Computed values

At the DFT (r2SCAN) level, HfZrTiSe6 (P312) (remark: doubtful: it includes the strain energy of another functional's geometry) shows an excess enthalpy over a mechanical mixture of P-31m Hf2TiSe6 and P-31m Zr2TiSe6 of 0.260 meV atom⁻¹.